Computed values

Calculations on MgZnPtO<sub>4</sub> in Imma, No. 74 with DD-r2SCANH with spin-orbit coupling yield a lowest direct band-to-band transition energy minus band gap in DD-r2SCANH of 0.00 eV.
Calculations on hexagonal Al<sub>4</sub>SiC<sub>4</sub> with DD-r2SCANH yield a lowest direct band-to-band transition energy minus band gap in DD-r2SCANH of 0.72 eV.
With DD-r2SCANH with spin-orbit coupling, we obtain for gallium vanadate in I-4, No. 82 a lowest direct band-to-band transition energy minus band gap in DD-r2SCANH of 0.26 eV.
With DD-r2SCANH with spin-orbit coupling, we obtain for BaBi<sub>2</sub>O<sub>6</sub> in P-31m, No. 162 a lowest direct band-to-band transition energy minus band gap in DD-r2SCANH of 0.02 eV.
With DD-r2SCANH with spin-orbit coupling, we obtain for hemimorphite (Zn<sub>4</sub>Si<sub>2</sub>O<sub>7</sub>(OH)<sub>2</sub>·H<sub>2</sub>O) a lowest direct band-to-band transition energy minus band gap in DD-r2SCANH of 0.24 eV.
With DD-r2SCANH with spin-orbit coupling, we obtain for NaLiZn<sub>3</sub>O<sub>4</sub> in Cm, No. 8 a lowest direct band-to-band transition energy minus band gap in DD-r2SCANH of 0.00 eV.
Calculations on cristobalite-type boron arsenate in I-4, No. 82 with DD-r2SCANH with spin-orbit coupling yield a lowest direct band-to-band transition energy minus band gap in DD-r2SCANH of 0.41 eV.
Calculations on AgPtSbS3 in P212121 with DD-r2SCANH with spin-orbit coupling yield a lowest direct band-to-band transition energy minus band gap in DD-r2SCANH of 0.01 eV.
With DD-r2SCANH with spin-orbit coupling, we obtain for ZnAl2GeN4 in Pmn21 a lowest direct band-to-band transition energy minus band gap in DD-r2SCANH of 0.00 eV.
With DD-r2SCANH with spin-orbit coupling, we obtain for thorium nitride bromide in P4/nmm, No. 129 a lowest direct band-to-band transition energy minus band gap in DD-r2SCANH of 0.14 eV.
With DD-r2SCANH with spin-orbit coupling, we obtain for CuZn<sub>2</sub>AlSe<sub>4</sub> in I-42m, No. 121 a lowest direct band-to-band transition energy minus band gap in DD-r2SCANH of 0.00 eV.
With DD-r2SCANH with spin-orbit coupling, we obtain for SrZnOTe in P6<sub>3</sub>mc, No. 186 a lowest direct band-to-band transition energy minus band gap in DD-r2SCANH of 0.00 eV.
Calculations on Ca2Si5N8 in Cc with DD-r2SCANH yield a lowest direct band-to-band transition energy minus band gap in DD-r2SCANH of 0.22 eV.
Calculations on Ti<sub>3</sub>SiO<sub>8</sub> in I-42m, No. 121 with DD-r2SCANH yield a lowest direct band-to-band transition energy minus band gap in DD-r2SCANH of 0.05 eV.
With DD-r2SCANH with spin-orbit coupling, we obtain for PbMg(CO<sub>3</sub>)<sub>2</sub> in R-3, No. 148 a lowest direct band-to-band transition energy minus band gap in DD-r2SCANH of 0.10 eV.
With DD-r2SCANH with spin-orbit coupling, we obtain for yttrium(III) telluride in Fddd, No. 70 a lowest direct band-to-band transition energy minus band gap in DD-r2SCANH of 0.02 eV.
With DD-r2SCANH with spin-orbit coupling, we obtain for RaTiO<sub>3</sub> in Amm2, No. 38 a lowest direct band-to-band transition energy minus band gap in DD-r2SCANH of 0.31 eV.
Calculations on CuGaCl<sub>4</sub> in P-42c, No. 112 with DD-r2SCANH with spin-orbit coupling yield a lowest direct band-to-band transition energy minus band gap in DD-r2SCANH of 0.03 eV.
Calculations on Ga3AlSb4 in P-43m with DD-r2SCANH with spin-orbit coupling yield a lowest direct band-to-band transition energy minus band gap in DD-r2SCANH of 0.04 eV.
Calculations on Al<sub>6</sub>Ge<sub>5</sub> in R-3c, No. 167 with DD-r2SCANH with spin-orbit coupling yield a lowest direct band-to-band transition energy minus band gap in DD-r2SCANH of 0.31 eV.
With DD-r2SCANH with spin-orbit coupling, we obtain for Zn2PN3 in Cmc21 a lowest direct band-to-band transition energy minus band gap in DD-r2SCANH of 0.81 eV.
Calculations on β-barium orthotitanate with DD-r2SCANH with spin-orbit coupling yield a lowest direct band-to-band transition energy minus band gap in DD-r2SCANH of 0.13 eV.
Calculations on AgAl3As2Te2 in Fmm2 with DD-r2SCANH with spin-orbit coupling yield a lowest direct band-to-band transition energy minus band gap in DD-r2SCANH of 0.00 eV.
With DD-r2SCANH with spin-orbit coupling, we obtain for BaY2Te4 in Pnma a lowest direct band-to-band transition energy minus band gap in DD-r2SCANH of 0.00 eV.